two-atom system of uncharged Rb and Pd in free space, lowest-lying state found, central collision (b = 0), energy in the centre-of-mass frame
functional: scalar-relativistic PBE0
remark: not checked against measurements
minimum approach distance at an energy of 1 eV: 1.959 angstrom
minimum approach distance at an energy of 3 eV: 1.829 angstrom
minimum approach distance at an energy of 10 eV: 1.624 angstrom
minimum approach distance at an energy of 30 eV: 1.399 angstrom
minimum approach distance at an energy of 100 eV: 1.137 angstrom
minimum approach distance at an energy of 300 eV: 0.908 angstrom

4H-SiC (space group P63mc), (H_i + H_i) complex, 4H phase, 0 charge state, C_3v configuration
functional: r2SCAN
d(H–H) at the defect: 0.747 angstrom
total spin moment m_spin: 0 μ_B

Si, (Si_i + As_Si) complex, charge +1, C1 but nearly Cs symmetry, atom: the defect's Si, with 6 Si and 1 As as neighbours
functional: RPBE at r²SCAN's lattice
remark: the structure may be metastable in r2SCAN; further local modes may be missing
Einstein wavenumber ν̃_E in the stiffest direction with the remaining atoms held fixed (supercell of 64 sites, one k-point): 348 cm⁻¹

SiBr3N(CH3)2* decomposition to SiBr2N(CH3)2* + Br* on the Si termination of C49-TiSi2(021) in the a < c < b cell setting
functional: RPBE//rev-vdW-DF2
remark: the reactant is unbound in this method, so this means little
activation energy (Ea) relative to the adsorbed reactant state: 0.68 eV